Q: What does HSE06 give for Na2SbAsO6 (R3, #146)?
A: The calculated electronic band gap is 4.9 eV.

Task: estimate the HSE06 result for HoGaO3 (Ia-3) (remark: 4f levels left out).
Answer: calculated electronic band gap 5.1 eV